Simulation summary

According to ωB97X-D3(BJ), gaseous Se(NH2)(OiPr) (name: amido(isopropoxo)selenium) has a Se-N distance of 1.800 Å, a Se-O distance of 1.794 Å and a N-Se-O angle of 103 degrees.